ωB97M-V/SMD//B3LYP-D4 gives the transition state of the first step in aqueous-phase Mo-O cleavage of the MoO3 model compound MoO2(OH)-OMoO2OH by F⁻ (6 further explicit waters, etchant at 1 mol/L, a path on which the metal first binds the new group; at this point: Mo-F forms and H transfer) a Wiberg index of the scissile Mo–O bond to the leaving group of 0.78, an IAO charge on the central Mo atom of 1.94 e, a q_IAO(leaving O) of -0.83 e and a WBI of the forming Mo–F bond of 0.14.

ωB97M-V/SMD//B3LYP-D4 gives the first transition state in the aqueous cleavage of the Mo-O bond of MoO2(OH)-OMoO2OH (a cluster model of MoO3) by oxalic acid (3 further explicit waters, etchant at 1 mol/L, a path on which the metal first binds the new group; at this point: Mo-O forms) a Wiberg index of the scissile Mo–O bond to the leaving group of 0.70, an IAO charge on the central Mo atom of 1.91 e and a q_IAO(leaving O) of -0.76 e.